Simulation summary

[HSE06 on r²SCAN+rVV10 geometries] T-phase (P42/nmc) Hf0.5Zr0.5O2 (100) film with 8 layers of metal ions and vacuum on both sides, indexing cell 3.6 × 3.6 × 5.2 Å, Hf–Zr alternating-plane order, faces terminated with 1 × (2 N in place of 3 O) each per 37 Å² cell (remark: this method missed its lab check; it may have no barrier to the lower form; only metastable; the k-mesh can miss a band edge): ionization energy (IE) from the bulk VBM to the higher of the two faces' vacuum levels = 7.06 eV, ionisation energy from the bulk band edge (face with the lower vacuum level) = 6.82 eV